Computed values

We ran HSE06 on a neutral S vacancy (site 3 of 8) in BePbZn6S8 (space group Cm) (32-atom cell, from the pure elements) (remark: doubtful: it includes the strain energy of another functional's geometry) and found that its defect formation enthalpy ΔHf is 1.86 eV.

When a neutral platinum interstitial (Pt_i) in La3Pt4Ge4 (space group Immm) (33-atom cell, from the pure elements) is calculated with PET-OMat-S (machine-learned potential), the defect formation enthalpy ΔHf is 0.27 eV.